Computed values

[MS-B86bl] Ta-V-Sn compound TaVSn2 (space group No. 107): density of states within about 0.2 eV of the Fermi level = 0.858 states/eV per atom, mean Fermi velocity = 3.050 10⁵ m/s
[DFT-LDA] hexagonal close-packed Ir: density of states within about 0.2 eV of the Fermi level = 1.167 states/eV per atom, mean Fermi velocity = 5.328 10⁵ m/s
[DFT-LDA] Ti3Ir2NiGa2Al (space group Amm2): density of states within about 0.2 eV of the Fermi level = 0.364 states/eV per atom
[HSE06 hybrid DFT] Sn3TeS2Se3 (space group No. 156): density of states within about 0.2 eV of the Fermi level = 0.103 states/eV per atom
[DFT-LDA] Ta-Mn-Ru compound Ta2MnRu (space group No. 225): density of states within about 0.2 eV of the Fermi level = 0.982 states/eV per atom, mean Fermi velocity = 3.062 10⁵ m/s
[r2SCAN meta-GGA] Cr-Ir compound Cr2Ir (space group No. 63), shear strain of +3.38% between the [100] and [010] directions: density of states within about 0.2 eV of the Fermi level = 1.028 states/eV per atom, energy relative to the unstrained cell = 6.288 meV/atom, shear stress = 4.766 GPa
[HSE06 hybrid DFT] Ge3C (space group P-4m2): density of states within about 0.2 eV of the Fermi level = 0.022 states/eV per atom
[LDA (VWN)] Ta-Ru compound Ta3Ru (space group No. 123): density of states within about 0.2 eV of the Fermi level = 0.471 states/eV per atom, mean Fermi velocity = 5.298 10⁵ m/s
[TM] Y-Zn-Ni compound Y2ZnNi3 (space group No. 166): density of states within about 0.2 eV of the Fermi level = 0.687 states/eV per atom
[HSE06 hybrid DFT] titanium iron boride Ti2FeB6 (space group No. 166): density of states within about 0.2 eV of the Fermi level = 0.162 states/eV per atom, spin polarisation near the Fermi level = 59.47 %, shear modulus (Hill average) = 226.9 GPa, Young's modulus (Hill average) = 523.2 GPa, elastic constant C11 = 638.9 GPa, elastic constant C12 = 99.03 GPa
[HSE06 hybrid DFT] NbTaSiGe (space group No. 25): density of states within about 0.2 eV of the Fermi level = 0.315 states/eV per atom, mean Fermi velocity = 7.023 10⁵ m/s, shear modulus (Hill average) = 67.74 GPa, Young's modulus (Hill average) = 180.8 GPa, Poisson's ratio (Hill average) = 0.335, longitudinal speed of sound in a polycrystal = 5.341 km/s
[r2SCAN meta-GGA] L12 Pd3V, +2.4% (111) biaxial strain, out-of-plane dimension fixed (remark: not the ground state): density of states within about 0.2 eV of the Fermi level = 0.878 states/eV per atom, mean Fermi velocity = 3.046 10⁵ m/s, spin polarisation near the Fermi level = 49.82 %, largest spin moment on one atom = 1.956 μB, energy relative to the unstrained cell = 19.53 meV/atom, mean in-plane stress, positive in tension = 8.180 GPa
[r2SCAN meta-GGA] Sr-Rh-Ga compound SrRhGa (space group No. 129), +1.5% (001) biaxial strain: density of states within about 0.2 eV of the Fermi level = 0.212 states/eV per atom, energy relative to the unstrained cell = 4.095 meV/atom, mean in-plane stress, positive in tension = 1.859 GPa
[DFT (PBEsol)] Ca-Sn compound CaSn4 (space group No. 139): density of states within about 0.2 eV of the Fermi level = 0.576 states/eV per atom, Drude plasma energy (mean over directions) = 5.041 eV, Drude plasma energy (in the basal plane) = 4.324 eV, Drude plasma energy (along c) = 6.231 eV, resistivity times mean free path, ρλ (mean over directions) = 14.69 10⁻¹⁶ Ω m², resistivity times mean free path, ρλ (in the basal plane) = 18.18 10⁻¹⁶ Ω m²
[HSE06 hybrid DFT] gold antimonide Au3Sb (space group No. 139): density of states within about 0.2 eV of the Fermi level = 0.314 states/eV per atom, mean Fermi velocity = 9.914 10⁵ m/s
[rev-vdW-DF2+SOC] Sc-Ti-Pt compound ScTiPt2 (space group No. 123): density of states within about 0.2 eV of the Fermi level = 0.944 states/eV per atom
[r²SCAN+SOC] Zr-Pt-In compound Zr6PtIn (space group No. 200): density of states within about 0.2 eV of the Fermi level = 1.074 states/eV per atom
[HSE06 hybrid DFT] HfMoN2 (space group Pnnm): density of states within about 0.2 eV of the Fermi level = 0.328 states/eV per atom
[r²SCAN-L] NbMo (space group Imma): density of states within about 0.2 eV of the Fermi level = 0.613 states/eV per atom, mean Fermi velocity = 6.366 10⁵ m/s, energy relative to the CsCl type structure = 7.19 meV/atom
[rev-vdW-DF2] Ni-Cu-Mg compound NiCu3Mg2 (space group No. 164), with the lattice vectors of NiCu3Al2: density of states within about 0.2 eV of the Fermi level = 0.482 states/eV per atom
[r²SCAN-L] Mo-Cu compound Mo2Cu (space group No. 139): density of states within about 0.2 eV of the Fermi level = 1.070 states/eV per atom, mean Fermi velocity = 2.670 10⁵ m/s
[rev-vdW-DF2] strontium rhodium germanide SrRhGe3 (space group No. 107), external pressure of 5 GPa: density of states within about 0.2 eV of the Fermi level = 0.335 states/eV per atom
[DFT-LDA] V-W compound VW (space group No. 11): density of states within about 0.2 eV of the Fermi level = 0.825 states/eV per atom, mean Fermi velocity = 4.634 10⁵ m/s, energy relative to the Cmmm structure = -3.67 meV/atom
[r²SCAN+SOC] Ti-Au-Zn-Sn compound TiAuZnSn (space group No. 47): density of states within about 0.2 eV of the Fermi level = 0.457 states/eV per atom, mean Fermi velocity = 4.728 10⁵ m/s
[DFT (PBEsol)] Ba-Pt compound Ba2Pt (space group No. 166): density of states within about 0.2 eV of the Fermi level = 0.511 states/eV per atom, mean Fermi velocity = 4.346 10⁵ m/s, shear modulus (Hill average) = 7.02 GPa, Young's modulus (Hill average) = 18.20 GPa, elastic constant C11 = 36.84 GPa, elastic constant C12 = 13.69 GPa
[BLYP] fcc Pd: density of states within about 0.2 eV of the Fermi level = 2.497 states/eV per atom, mean Fermi velocity = 2.538 10⁵ m/s, Drude plasma energy (mean over directions) = 6.516 eV, resistivity times mean free path, ρλ (mean over directions) = 4.872 10⁻¹⁶ Ω m² [measured: plasma energy 5.67 eV (from infrared Drude fit, optical)]
[optB88-vdW] platinum silicide Pt2Si (space group No. 139), shear strain of +1.8% between the [110] and [001] directions: density of states within about 0.2 eV of the Fermi level = 0.246 states/eV per atom, mean Fermi velocity = 10.89 10⁵ m/s, energy relative to the unstrained cell = 0.740 meV/atom, shear stress = 0.826 GPa
[r2SCAN meta-GGA] Mn-Ni-Ir-Sn compound MnNiIrSn (space group No. 47): density of states within about 0.2 eV of the Fermi level = 0.376 states/eV per atom, mean Fermi velocity = 5.412 10⁵ m/s, spin polarisation near the Fermi level = -8.12 %, largest spin moment on one atom = 3.951 μB
[MS-B86bl] Mo2SSeTe2 (space group No. 6), with the lattice vectors of Ti2SSeTe2: density of states within about 0.2 eV of the Fermi level = 0.433 states/eV per atom
[DFT (PBEsol)] Ag2NiAl3 (space group P4/mmm), on the lattice of Rh2NiAl3: density of states within about 0.2 eV of the Fermi level = 0.175 states/eV per atom, Drude plasma energy (mean over directions) = 6.694 eV, Drude plasma energy (in the basal plane) = 6.933 eV, Drude plasma energy (along c) = 6.188 eV, resistivity times mean free path, ρλ (mean over directions) = 12.71 10⁻¹⁶ Ω m², resistivity times mean free path, ρλ (in the basal plane) = 11.96 10⁻¹⁶ Ω m²
[N12] niobium manganese telluride NbMnTe4 (space group No. 10), with the lattice vectors of IrMnTe4: density of states within about 0.2 eV of the Fermi level = 0.827 states/eV per atom, spin polarisation near the Fermi level = -13.30 %, largest spin moment on one atom = 3.134 μB
[HSE06 hybrid DFT] Ta-Cu-Al compound Ta3Cu2Al3 (space group No. 156): density of states within about 0.2 eV of the Fermi level = 0.318 states/eV per atom